First-principles data

## ThCuRbS<sub>3</sub> (space group Cmcm), T/K = 300
r2SCAN+rVV10 results
lattice thermal conductivity within one 100 nm grain (a): 2.1 W/(m K)
lattice thermal conductivity within one 100 nm grain (b): 0.52 W/(m K)
lattice thermal conductivity within one 100 nm grain (c): 1.7 W/(m K)

## Nb<sub>2</sub>NiO<sub>6</sub> (space group P321), T/K = 600
r2SCAN+U results
lattice thermal conductivity within one 100 nm grain (a): 2.2 W/(m K)
lattice thermal conductivity within one 100 nm grain (b): 2.2 W/(m K)
lattice thermal conductivity within one 100 nm grain (c): 2.6 W/(m K)

## Sn<sub>2</sub>Ru<sub>3</sub>Ta<sub>2</sub> (space group R3m), T/K = 600
r²SCAN results
lattice thermal conductivity within one 100 nm grain (a): 3.8 W/(m K)
lattice thermal conductivity within one 100 nm grain (b): 3.8 W/(m K)
lattice thermal conductivity within one 100 nm grain (c): 3.7 W/(m K)

## Co<sub>3</sub>BaO<sub>6</sub> (space group C2/m), T/K = 300
r2SCAN+U results
lattice thermal conductivity within one 100 nm grain (a): 29 W/(m K)
lattice thermal conductivity within one 100 nm grain (b): 26 W/(m K)
lattice thermal conductivity within one 100 nm grain (c): 4.7 W/(m K)

## CuSb<sub>3</sub>P<sub>6</sub>O<sub>24</sub> (space group R3), T/K = 300
r²SCAN results
lattice thermal conductivity within one 100 nm grain (a): 1.6 W/(m K)
lattice thermal conductivity within one 100 nm grain (b): 1.6 W/(m K)
lattice thermal conductivity within one 100 nm grain (c): 1.6 W/(m K)

## RuGaSbO<sub>6</sub> (space group P4<sub>2</sub>nm), T/K = 600
r²SCAN results
lattice thermal conductivity within one 100 nm grain (a): 8.1 W/(m K)
lattice thermal conductivity within one 100 nm grain (b): 8.1 W/(m K)
lattice thermal conductivity within one 100 nm grain (c): 10 W/(m K)

## V<sub>2</sub>Mg<sub>2</sub>CuO<sub>8</sub> (space group P2<sub>1</sub>/c), T/K = 600
r²SCAN results
lattice thermal conductivity within one 100 nm grain (a): 3.1 W/(m K)
lattice thermal conductivity within one 100 nm grain (b): 3.1 W/(m K)
lattice thermal conductivity within one 100 nm grain (c): 2.6 W/(m K)

## BeP<sub>2</sub>O<sub>6</sub> (space group P2<sub>1</sub>/c), T/K = 600
r²SCAN results
lattice thermal conductivity within one 100 nm grain (a): 1.8 W/(m K)
lattice thermal conductivity within one 100 nm grain (b): 2.2 W/(m K)
lattice thermal conductivity within one 100 nm grain (c): 3.0 W/(m K)

## Na2CuP (space group Cmcm), at 300 K
r²SCAN results
lattice thermal conductivity within one 100 nm grain (a): 2.3 W/(m K)
lattice thermal conductivity within one 100 nm grain (b): 2.0 W/(m K)
lattice thermal conductivity within one 100 nm grain (c): 3.4 W/(m K)

## SnNiF<sub>4</sub> (space group P-1), T/K = 300
r2SCAN+U results
lattice thermal conductivity within one 100 nm grain (a): 1.4 W/(m K)
lattice thermal conductivity within one 100 nm grain (b): 1.4 W/(m K)
lattice thermal conductivity within one 100 nm grain (c): 1.2 W/(m K)

## Ag2CuF6 (space group P21/c), at 300 K
r²SCAN results
lattice thermal conductivity within one 100 nm grain (a): 1.7 W/(m K)
lattice thermal conductivity within one 100 nm grain (b): 1.6 W/(m K)
lattice thermal conductivity within one 100 nm grain (c): 1.6 W/(m K)

## NaTmS<sub>2</sub>O<sub>8</sub> (space group P2<sub>1</sub>/m), T/K = 300
r²SCAN results
lattice thermal conductivity within one 100 nm grain (a): 1.8 W/(m K)
lattice thermal conductivity within one 100 nm grain (b): 1.8 W/(m K)
lattice thermal conductivity within one 100 nm grain (c): 0.74 W/(m K)

## SnF<sub>4</sub> (space group I4/mmm), T/K = 300
r2SCAN+rVV10 results
lattice thermal conductivity within one 100 nm grain (a): 6.9 W/(m K)
lattice thermal conductivity within one 100 nm grain (b): 6.9 W/(m K)
lattice thermal conductivity within one 100 nm grain (c): 1.9 W/(m K)

## Sc2SiO5 (space group I41/amd), at 600 K
r²SCAN results
lattice thermal conductivity within one 100 nm grain (a): 5.3 W/(m K)
lattice thermal conductivity within one 100 nm grain (b): 5.3 W/(m K)
lattice thermal conductivity within one 100 nm grain (c): 2.5 W/(m K)

## VSe<sub>2</sub>O<sub>6</sub> (space group P2<sub>1</sub>/c), T/K = 600
r2SCAN+U results
lattice thermal conductivity within one 100 nm grain (a): 2.6 W/(m K)
lattice thermal conductivity within one 100 nm grain (b): 1.4 W/(m K)
lattice thermal conductivity within one 100 nm grain (c): 1.9 W/(m K)

## ZnCaGe<sub>2</sub>N<sub>4</sub> (space group I-4), T/K = 600
r²SCAN results
lattice thermal conductivity within one 100 nm grain (a): 4.3 W/(m K)
lattice thermal conductivity within one 100 nm grain (b): 4.3 W/(m K)
lattice thermal conductivity within one 100 nm grain (c): 3.7 W/(m K)